## AgPtSb (F-43m)
r2SCAN meta-GGA results
remark: doubtful: two programs disagree under PBEsol
total EPC strength λ: 1.119

## La2Cu2GeSi (P4mm)
r2SCAN meta-GGA results
theoretical density: 6.510 g/cm^3
mean nearest-neighbour distance: 2.700 angstrom
unit-cell parameter a: 4.340 angstrom
lattice parameter c: 6.848 angstrom
Cu-site bond length averaged over the 4 nearest neighbours: 2.570 angstrom